| crystal | case | method | remark | result |
|---|---|---|---|---|
| amorphous In-Ga oxide (In:Ga = 1:1) | Ga atom (with a share of the trapped electrons; neighbours O at 1.89 and 2.03 Å; H at 1.70 Å; nearest metal In at 2.64 Å; 1.53 Å from the defect) at an O vacancy holding one H (charge -1; as H on metal; the missing O was bonded to 3 In and 1 Ga; nearest metals Ga at 1.5 Å, In at 2.4 Å, In at 2.4 Å, In at 2.5 Å and Ga at 3.6 Å) | LAK on r2SCAN geometries | such values missed their lab check; a learned potential made the glass; it may ionize in a larger cell; metals trap two of the electrons, and in HSE06 such forms are almost never as stable as charge +1; the sign means little, as η is near 1 | quadrupole coupling C_Q of ⁷¹Ga -17.8 MHz; field-gradient asymmetry η 0.92 |
| amorphous In-Ga oxide (In:Ga = 1:5) | Ga atom (bonded to 4 O; 3.73 Å from the defect) at an O vacancy (charge +2; the missing O was bonded to 1 In and 2 Ga; nearest metals Ga at 2.1 Å, Ga at 2.4 Å, In at 2.5 Å, Ga at 3.6 Å and Ga at 3.6 Å) | LAK on r2SCAN geometries | such values missed their lab check; a learned potential made the glass; includes a lasting rearrangement of the glass | quadrupole coupling C_Q of ⁷¹Ga -10.5 MHz |
| non-crystalline In–Ga–Zn oxide with [In]:[Ga]:[Zn] = 1:4:1 | Ga atom (bonded to 4 O; 2.90 Å from the defect) at an O vacancy holding one H (charge -1; as H on metal; the missing O was bonded to 1 In, 1 Ga and 1 Zn; nearest metals Ga at 1.7 Å, In at 2.0 Å, Zn at 2.2 Å, Ga at 3.2 Å and Ga at 3.7 Å) | LAK on r2SCAN geometries | such values missed their lab check; a learned potential made the glass; metals trap two of the electrons, and in HSE06 such forms are almost never as stable as charge +1 | quadrupole coupling C_Q of ⁷¹Ga 16.9 MHz |
| non-crystalline In–Ga–Zn oxide with [In]:[Ga]:[Zn] = 1:3:6 | Ga atom (neighbours O at 1.84, 1.88 and 1.95 Å; H at 1.54 Å; nearest metal Zn at 2.86 Å; 1.54 Å from the defect) at an O vacancy holding one H (charge -1; as H on metal; the missing O was bonded to 2 Ga and 1 Zn; nearest metals Ga at 1.7 Å, Zn at 1.9 Å, Ga at 2.5 Å, Zn at 3.2 Å and Ga at 3.3 Å) | r2SCAN meta-GGA | such values missed their lab check; a learned potential made the glass; it may ionize in a larger cell; metals trap two of the electrons, and in HSE06 such forms are almost never as stable as charge +1 | quadrupole coupling C_Q of ⁷¹Ga -29.1 MHz; field-gradient asymmetry η 0.48 |
| amorphous Ga-Zn oxide (Ga:Zn = 2:1) | Ga atom (bonded to 4 O at 1.80 to 1.89 Å), defect-free, quenched sample 4 | r2SCAN meta-GGA | such values missed their lab check; a learned potential made the glass; the sign means little, as η is near 1 | quadrupole coupling C_Q of ⁷¹Ga -13.3 MHz; field-gradient asymmetry η 0.93 |
| non-crystalline In–Ga–Zn oxide with [In]:[Ga]:[Zn] = 3:2:1 | Ga atom (bonded to 4 O; to 5 O without the defect; 3.87 Å from the defect) at an O vacancy with one H 6.8 Å away (charge +1; as H on metal; the missing O was bonded to 2 In, 1 Ga and 1 Zn; the metals nearest to the vacant site are Zn at 1.9 Å, In at 1.9 Å, Ga at 2.3 Å, In at 2.5 Å and In at 3.4 Å) | HSE06 on r2SCAN geometries | such values missed their lab check; a learned potential made the glass; includes a lasting rearrangement of the glass | quadrupole coupling C_Q of ⁷¹Ga 20.9 MHz |
| amorphous Ga-Zn mixed oxide with a molar Ga-to-Zn ratio of 1:1 | Ga atom (with a share of the trapped electrons; neighbours O at 1.88, 1.90 and 1.91 Å; nearest metal Ga at 2.41 Å; 4.21 Å from the defect) at interstitial H (charge -1; as a hydroxyl; nearest metals Zn at 2.2 Å, Zn at 2.5 Å, Ga at 2.7 Å, Ga at 2.8 Å and Ga at 3.0 Å) | r2SCAN meta-GGA | such values missed their lab check; a learned potential made the glass; metals trap two of the electrons | quadrupole coupling C_Q of ⁷¹Ga -22.9 MHz; field-gradient asymmetry η 0.30 |
| amorphous Ga-Zn oxide (Ga:Zn = 5:1) | Ga atom (bonded to 4 O; 3.91 Å from the defect) (the lower in coupling of 2 such) at interstitial H (charge -1; as H on metal; nearest metals Ga at 1.6 Å, Ga at 1.7 Å, Ga at 2.8 Å, Ga at 3.0 Å and Ga at 3.1 Å) | LAK on r2SCAN geometries | such values missed their lab check; a learned potential made the glass; usually not the lowest form at this charge | quadrupole coupling C_Q of ⁷¹Ga 20.5 MHz |
| non-crystalline Ga₂O₃ | Ga atom (bonded to 5 O; 2.45 Å from the defect) at interstitial H (charge +1; as a hydroxyl; nearest metals Ga at 2.4 Å, Ga at 2.4 Å, Ga at 2.5 Å, Ga at 2.5 Å and Ga at 2.6 Å) | LAK on r2SCAN geometries | such values missed their lab check; a learned potential made the glass; the sign means little, as η is near 1 | quadrupole coupling C_Q of ⁷¹Ga 29.1 MHz |
| amorphous Ga-Zn oxide (Ga:Zn = 1:2) | Ga atom (bonded to 4 O; to 5 O without the defect; 2.42 Å from the defect) at an O vacancy (charge 0; the missing O was bonded to 3 Ga; nearest metals Ga at 1.4 Å, Ga at 1.7 Å, Ga at 2.4 Å, Zn at 3.4 Å and Zn at 3.7 Å) | r2SCAN meta-GGA | such values missed their lab check; a learned potential made the glass; includes a lasting rearrangement of the glass | quadrupole coupling C_Q of ⁷¹Ga -21.8 MHz; field-gradient asymmetry η 0.76 |
| amorphous In-Ga mixed oxide with a molar In-to-Ga ratio of 1:2 | Ga atom (bonded to 5 O; 3.83 Å from the defect) at an O vacancy (charge 0; the missing O was bonded to 1 In and 3 Ga; nearest metals Ga at 1.6 Å, Ga at 1.7 Å, Ga at 2.3 Å, In at 2.7 Å and Ga at 3.2 Å) | r2SCAN meta-GGA | such values missed their lab check; a learned potential made the glass | quadrupole coupling C_Q of ⁷¹Ga -19.7 MHz; field-gradient asymmetry η 0.49 |
| amorphous InGaZnO4 (cooled at 3 K/ps) | Ga atom (bonded to 4 O at 1.80 to 1.89 Å), defect-free, quenched sample 6 | r2SCAN meta-GGA | such values missed their lab check; a learned potential made the glass | quadrupole coupling C_Q of ⁷¹Ga 21.6 MHz; field-gradient asymmetry η 0.53 |
| amorphous In-Ga oxide (In:Ga = 3:1) | Ga atom (bonded to 4 O; 2.78 Å from the defect) at interstitial H (charge +1; as a hydroxyl; nearest metals In at 2.4 Å, In at 2.6 Å, Ga at 2.8 Å, In at 2.8 Å and In at 3.0 Å) | LAK on r2SCAN geometries | such values missed their lab check; a learned potential made the glass; includes a lasting rearrangement of the glass | quadrupole coupling C_Q of ⁷¹Ga 26.3 MHz |
| non-crystalline In–Ga–Zn oxide with [In]:[Ga]:[Zn] = 3:1:1 | Ga atom (bonded to 4 O; 3.73 Å from the defect) at interstitial H (charge +1; as a hydroxyl; nearest metals In at 2.5 Å, Ga at 2.6 Å, In at 2.7 Å, In at 2.7 Å and In at 2.7 Å) | r2SCAN meta-GGA | such values missed their lab check; a learned potential made the glass | quadrupole coupling C_Q of ⁷¹Ga 12.7 MHz; field-gradient asymmetry η 0.65 |
| non-crystalline In–Ga–Zn oxide with [In]:[Ga]:[Zn] = 2:3:1 | Ga atom (bonded to 4 O; 3.22 Å from the defect) at an O vacancy holding one H (charge +1; as H on metal; the missing O was bonded to 2 Ga and 1 Zn; nearest metals Ga at 1.7 Å, Zn at 2.2 Å, Ga at 2.2 Å, Zn at 2.8 Å and Ga at 3.2 Å) | HSE06 on r2SCAN geometries | such values missed their lab check; a learned potential made the glass; includes a lasting rearrangement of the glass | quadrupole coupling C_Q of ⁷¹Ga 15.2 MHz |
| amorphous In-Ga oxide (In:Ga = 2:1) | Ga atom (bonded to 5 O; 4.00 Å from the defect) at an O vacancy (charge 0; the missing O was bonded to 1 In and 2 Ga; nearest metals In at 1.8 Å, Ga at 1.8 Å, Ga at 2.7 Å, Ga at 3.0 Å and In at 3.6 Å) | HSE06 on r2SCAN geometries | such values missed their lab check; a learned potential made the glass; the structure isn't a minimum in HSE06; it may ionize in a larger cell | quadrupole coupling C_Q of ⁷¹Ga 12.6 MHz |